Compound, Space group, Case, Functional, Remark, Highest zone-center phonon frequency [cm⁻¹]
Sc2YGaN4, C2/m, on the lattice of Sc2InGaN4, r2SCAN, without LO-TO splitting, 691
HgIn4Sb4S, R3m, -, PBEsol, without LO-TO splitting, 292